DFT results

Calculations on PdFeHf₂P₂ [P-4m2, #115] with DFT (r2SCAN) yield a harmonic mean of the directional hole effective masses of 0.821 m_0, an arithmetic mean of the Voigt and Reuss shear moduli of 65.79 GPa, a Hill-averaged Young's modulus of 174.4 GPa, a second-order elastic constant C11 of 269.6 GPa and a second-order elastic constant C12 of 115.0 GPa. With MS1, we obtain for Ca5B3O9F [Cm] (remark: doubtful) a harmonic mean of the directional hole effective masses of 3.199 m_0. With rMS-RPBEl, we obtain for a two-dimensional crystal of Sn₂SeTe a harmonic mean of the directional hole effective masses of 0.084 m_0. Calculations on CH₇N₇O₄ [Pc, #7] (+1.5% (001) biaxial strain) with rVV10 (remark: doubtful) yield a harmonic mean of the directional hole effective masses of 4.655 m_0. Calculations on AgYO₂ [P6₃/mmc, #194] with r2SCAN-L (remark: doubtful) yield a harmonic mean of the directional hole effective masses of 1.749 m_0. Calculations on ZrPbO₃ [Amm2, #38] with optB88-vdW yield a harmonic mean of the directional hole effective masses of 0.614 m_0. With TASK, we obtain for PbS₂O₈ [C2/m, #12] (remark: doubtful) a harmonic mean of the directional hole effective masses of 5.200 m_0. With MS2, we obtain for Hf₃Si₃N₈ [R3, #146] (+1.5% (0001) biaxial strain) a harmonic mean of the directional hole effective masses of 1.973 m_0, an energy relative to the unstrained structure of 4.111 meV/atom and an average in-plane normal stress (+ tensile, − compressive) of 4.080 GPa. With rev-vdW-DF2, we obtain for Cl [Cmce] (+2.25% uniaxial strain along [100], other dimensions held) a harmonic mean of the directional hole effective masses of 3.533 m_0, an energy relative to the unstrained structure of 0.343 meV/atom and a uniaxial tensile stress (negative in compression) of 0.351 GPa. Calculations on MgGeAs2 [I-42d] with WC yield a harmonic mean of the directional hole effective masses of 0.112 m_0. Calculations on TiSnPb₂O₆ [Fm-3m, #225] with DFT (r2SCAN) yield a harmonic mean of the directional hole effective masses of 0.574 m_0. With r2SCAN+rVV10, we obtain for MnGeCl₄ [C2/m, #12] (remark: doubtful) a harmonic mean of the directional hole effective masses of 1.469 m_0. Calculations on Cd₄SSe₂Te [P-4m2, #115] with DFT (LDA) (remark: doubtful: the gap is so narrow that the bands may be inverted) yield a harmonic mean of the directional hole effective masses of 0.092 m_0. With HISS, we obtain for C32H22Br2O2 [P-1] (at 2 GPa) (remark: doubtful) a harmonic mean of the directional hole effective masses of 0.992 m_0. Calculations on Al₄CN₂Se [I-42m, #121] with DFT (r2SCAN) (remark: doubtful) yield a harmonic mean of the directional hole effective masses of 0.678 m_0. With DFT (PBEsol), we obtain for high-pressure clinoenstatite (MgSiO3) [C2/c] (+5.4% shear strain between [001] and [010]) (remark: doubtful) a harmonic mean of the directional hole effective masses of 2.582 m_0. With DFT (r2SCAN), we obtain for AlGa₂B₂As₅ [R3m, #160] (R3m configuration, 30% heteroatomic pairs) a harmonic mean of the directional hole effective masses of 0.197 m_0 and a total energy minus that of the R3m configuration in which 40% of pairs are unlike of 2.222 meV/atom. With DFT (PBEsol), we obtain for AlPtMnTi [F-43m, #216] (remark: doubtful: the gap is so narrow that the bands may be inverted) a harmonic mean of the directional hole effective masses of 0.289 m_0. With MS-PBEl, we obtain for Zr2SnS2Se4 [P3m1] a harmonic mean of the directional hole effective masses of 0.293 m_0. Calculations on In₂O₃ [C2/m, #12] (P = 2 GPa) with DFT (r2SCAN) yield a harmonic mean of the directional hole effective masses of 1.218 m_0. Calculations on YRbO₂ [R-3m, #166] with DFT (LDA) (remark: doubtful) yield a harmonic mean of the directional hole effective masses of 0.983 m_0. Calculations on CdI3 [C2] with DFT (r2SCAN) yield a harmonic mean of the directional hole effective masses of 1.480 m_0. With r2SCAN+D3(BJ), we obtain for SbNO [I2₁2₁2₁, #24] a harmonic mean of the directional hole effective masses of 3.449 m_0. Calculations on CdAs2 [I4122] (+0.8% biaxial strain in the (100) plane) with HLE17 (remark: doubtful) yield a harmonic mean of the directional hole effective masses of 0.288 m_0. Experimentally, unstrained CdAs2 (tetragonal, I4122) has a hole mass of 0.346 m_e (single crystal, transverse, cyclotron resonance). With rev-vdW-DF2, we obtain for Se₂O [C2, #5] a harmonic mean of the directional hole effective masses of 1.159 m_0, an arithmetic mean of the Voigt and Reuss shear moduli of 12.21 GPa, a Hill-averaged Young's modulus of 32.12 GPa, a VRH Poisson's ratio of 0.315 and a speed of sound (longitudinal, polycrystalline) of 2.990 km s⁻¹. With DFT (PBEsol), we obtain for KYIn2Cl6 [R3] a harmonic mean of the directional hole effective masses of 2.693 m_0. Calculations on Mg₄S₂SeTe [P3m1, #156] with DFT (PBEsol) yield a harmonic mean of the directional hole effective masses of 0.469 m_0, an arithmetic mean of the Voigt and Reuss shear moduli of 14.38 GPa, a Hill-averaged Young's modulus of 39.22 GPa, a second-order elastic constant C11 of 70.44 GPa and a second-order elastic constant C12 of 40.19 GPa. Calculations on WMoSSe3 [Pm] with rev-vdW-DF2 yield a harmonic mean of the directional hole effective masses of 0.928 m_0. With DFT (PBEsol), we obtain for TiAgCu₃Te₄ [I222, #23] (-2.4% (001) biaxial strain) a harmonic mean of the directional hole effective masses of 0.756 m_0, an energy relative to the unstrained structure of 7.130 meV/atom and an average in-plane normal stress (+ tensile, − compressive) of -1.968 GPa. Calculations on Hg₃BeTe₃S [R3m, #160] with TPSS yield a harmonic mean of the directional hole effective masses of 0.142 m_0. With DFT (r2SCAN), we obtain for CdTe [P4₂/mnm, #136] (shear strain of +2.25% between the [001] and [110] directions) a harmonic mean of the directional hole effective masses of 0.290 m_0, an energy relative to the unstrained structure of 0.602 meV/atom and a shearing stress of 0.234 GPa. In the lab, unstrained CdTe (zincblende, F-43m) shows a hole mass of 0.75 m_e. Calculations on brannerite-type ZnV2O6 [C2/m] (+3% biaxial strain in the (010) plane) with DFT (PBEsol) yield a harmonic mean of the directional hole effective masses of 1.429 m_0, an energy relative to the unstrained structure of 4.227 meV/atom and an average in-plane normal stress (+ tensile, − compressive) of 1.893 GPa.